First-principles data

According to DD-PBE0 on HSE06 geometries, a S atom occupying a N lattice site neighboring a Mn atom occupying a Ga lattice site in GaN (charge 0, spin 5/2, about Cs symmetry, nucleus: Ga with 4 N at 1.91 to 1.96 Å, 3.22 Å from the atom with the most spin, mean of 2 alike) (remark: the isotropic part lacks core polarization) has an isotropic hf interaction constant a of ⁶⁹Ga of 11.2 MHz and a Ga-69 dipolar hyperfine constant A_dip (A∥ = A_iso + 2A_dip) of 0.76 MHz.